Q: What does BEEF-vdW give for Mo3S3Se2Te (space group #156)?
A: The calculated gap between filled and empty levels is 0.000 eV.

Task: estimate the WC result for a neutral missing germanium atom (site 4 of 14) in SnGe14Si (space group #160) (48-atom host supercell).
Answer: calculated gap between filled and empty levels 0.000 eV

Q: What does DFT (PBEsol) give for a neutral missing arsenic atom (next to 1 B) in Al3B2As5 (space group #8) (30-atom host supercell)?
A: The calculated gap between filled and empty levels is 0.000 eV.

Task: estimate the DFT-LDA result for germanium substituting for silicon in PtHfSi (space group #62) (1 out of 8).
Answer: calculated gap between filled and empty levels 0.000 eV

Task: estimate the DD-RSH-CAM result for iron substituting for tin in SnGeSi2O8 (space group #3) (1 out of 4).
Answer: calculated gap between filled and empty levels 2.410 eV, net spin moment of the cell 4 μB and largest spin moment on one atom 4.177 μB

Task: estimate the HSE06 hybrid DFT result for nickel substituting for cobalt in CoAgF4 (space group #10) (1 out of 4).
Answer: calculated gap between filled and empty levels 0.743 eV, net spin moment of the cell 3 μB and largest spin moment on one atom 3.236 μB

Q: What does HSE06 hybrid DFT give for a neutral native fluorine interstitial in K2IrF6 (potassium hexafluoroiridate(IV)) (space group #164) (27-atom host supercell)?
A: The calculated gap between filled and empty levels is 2.167 eV, the net spin moment of the cell is 2 μB and the largest spin moment on one atom is 0.622 μB.

Q: What does DFT (PBEsol) give for phosphorus substituting for oxygen in rocksalt zinc(II) oxide (space group #225) (1 out of 27)?
A: The calculated gap between filled and empty levels is 0.000 eV.

Q: What does vdW-DF2 give for phosphorus substituting for tellurium in HgCd3Se2Te2 (space group #38) (1 out of 8)?
A: The calculated gap between filled and empty levels is 0.000 eV.

Task: estimate the HISS result for C substituting for N (site 2 of 4) in Ga2Al5N7 (space group Imm2) (2.86% C).
Answer: calculated gap between filled and empty levels 2.519 eV, net spin moment of the cell 1 μB and largest spin moment on one atom 0.477 μB

Task: estimate the WC result for palladium substituting for molybdenum in scheelite-type barium molybdate(VI) (space group #88) (1 out of 4).
Answer: calculated gap between filled and empty levels 0.857 eV

Q: What does N12-SX give for a neutral missing titanium atom in TiCrAgS4 (space group #10) (28-atom host supercell)?
A: The calculated gap between filled and empty levels is 0.000 eV, the net spin moment of the cell is 10 μB and the largest spin moment on one atom is 2.740 μB.